First-principles data

Zn2BaSb2 [Pnma, #62] | SG4 | calculated E_LUMO − E_HOMO 0.000 eV
Ba5SSe4 [Immm, #71], substitutional P impurity at the Se site (PSe) (site 2 of 2), 1/20 substitution | r2SCAN0 | calculated E_LUMO − E_HOMO 2.378 eV | cell spin magnetic moment 1 μ_B | largest local spin magnetic moment μ_spin 0.329 μ_B
triclinic bismuth tantalate, substitutional La impurity at the Ta site (LaTa) (site 1 of 2), 1/4 substitution | HSE06 hybrid DFT | calculated E_LUMO − E_HOMO 2.460 eV
NiBiF5 [C2/c], Fe substituting for Ni, 1 in 4 | HISS (remark: not the ground state) | calculated E_LUMO − E_HOMO 4.501 eV | cell spin magnetic moment 10 μ_B | largest local spin magnetic moment μ_spin 3.587 μ_B
TiSi6C7 [Imm2, #44], substitutional B impurity at the C site (BC) (site 2 of 4), doped with 14.3% boron | r2SCAN meta-GGA | calculated E_LUMO − E_HOMO 0.000 eV
Sb2SeTe2 [P-1, #2], substitutional I impurity at the Se site (ISe) (6-fold site), 1/6 substitution | SG4 | calculated E_LUMO − E_HOMO 0.000 eV
KTeOF3 [P21, #4], substitutional In impurity at the Te site (InTe), doped with 25% indium | HSE06 hybrid DFT | calculated E_LUMO − E_HOMO 3.550 eV | cell spin magnetic moment 1 μ_B | largest local spin magnetic moment μ_spin 0.883 μ_B
Nb4AsP3 [Pm], Ge substituting for As (site 2 of 2), 1 in 4 | HSE06 hybrid DFT (remark: doubtful: the cell isn't fully relaxed) | calculated E_LUMO − E_HOMO 0.000 eV
antiperovskite AlY3C | r2SCAN meta-GGA | calculated E_LUMO − E_HOMO 0.000 eV
FeNa2Br4 [Cmmm, #65], substitutional Te impurity at the Br site (TeBr) (4-fold site), 1/16 substitution | M11 | calculated E_LUMO − E_HOMO 5.922 eV | cell spin magnetic moment 17 μ_B | largest local spin magnetic moment μ_spin 3.797 μ_B
Al4Ga2P3Sb3 [P-4m2, #115], neutral Al vacancy (VAl) (site 1 of 2), 24-atom supercell | PBEsol0 (remark: doubtful: the moment doesn't fit the electron count, so bands are partly filled on this k-mesh) | calculated E_LUMO − E_HOMO 0.000 eV | cell spin magnetic moment 1.25 μ_B | largest local spin magnetic moment μ_spin 0.162 μ_B
tetragonal zinc phosphide, substitutional Ru impurity at the Zn site (RuZn) (site 3 of 3), 1/24 substitution | HSE06 hybrid DFT | calculated E_LUMO − E_HOMO 0.104 eV
Ga5As3Sb2 [Cm, #8], neutral Ga vacancy (VGa) (next to 4 As), 30-atom supercell | DFT-LDA | calculated E_LUMO − E_HOMO 0.000 eV
ZnCu2GeTe4 [I-4, #82], substitutional Na impurity at the Cu site (NaCu) (site 2 of 2), 1/8 substitution | PBE0+SOC | calculated E_LUMO − E_HOMO 1.240 eV
rock-salt SnTe [Fm-3m], Mo substituting for Sn, 1 in 16 | GGA-PBEsol (remark: doubtful: the moment doesn't fit the electron count, so bands are partly filled on this k-mesh) | calculated E_LUMO − E_HOMO 0.000 eV
copper metasilicate [Pmma, #51] | DD-r2SCANH (remark: not the ground state) | calculated E_LUMO − E_HOMO 5.493 eV | largest local spin magnetic moment μ_spin 0.810 μ_B